Simulation summary

Q: What does HSE06+SOC give for Si0.375Ge0.625/Si0.96875Ge0.03125 on Si(001)?
A: The conduction band offset Ec(Si0.96875Ge0.03125) − Ec(Si0.375Ge0.625) is -0.219 eV, the valence band offset Ev(Si0.375Ge0.625) − Ev(Si0.96875Ge0.03125) is 0.623 eV, the calculated energy gap of Si0.375Ge0.625 is 0.693 eV and the calculated energy gap of Si0.96875Ge0.03125 is 1.097 eV.

Q: What does a dielectric-dependent hybrid+SOC give for the PbZrO3/LaY0.5Al0.5O3 heterojunction, pseudomorphic on LaY0.5Al0.5O3(001) (remark: this method failed a lab check: barrier for electrons)?
A: The conduction band offset Ec(LaAl0.5Y0.5O3) − Ec(PbZrO3) is 2.509 eV.

Q: What does HSE06+SOC give for the Ga0.375In0.625Sb/InSb heterojunction, pseudomorphic on InAs0.1875Sb0.8125(001) (remark: a layer has next to no gap)?
A: The conduction band offset Ec(InSb) − Ec(In0.625Ga0.375Sb) is 0.098 eV, the valence band offset Ev(In0.625Ga0.375Sb) − Ev(InSb) is -0.007 eV, the calculated energy gap of Ga0.375In0.625Sb is 0.011 eV and the calculated energy gap of InSb is 0.102 eV.

Task: estimate the HSE06+SOC result for the ZnSe0.5625S0.4375/Cd0.625Zn0.375S heterojunction, pseudomorphic on ZnSe(001).
Answer: conduction band offset Ec(Zn0.375Cd0.625S) − Ec(ZnS0.4375Se0.5625) -0.584 eV, valence band offset Ev(ZnS0.4375Se0.5625) − Ev(Zn0.375Cd0.625S) 0.464 eV, calculated energy gap of ZnSe0.5625S0.4375 2.549 eV and calculated energy gap of Cd0.625Zn0.375S 2.429 eV